Calculated properties

When InGa3P4 (P-4m2) is calculated with PBE0, the calculated smallest direct gap is 2.929 eV. We ran HSE06@PBE on monoclinic hafnia (at a pressure of 7.5 GPa) and found that its calculated band gap is 6.2 eV. In experiments on HfO2 (monoclinic, P21/c) at ambient pressure, the band gap is 5.8 eV.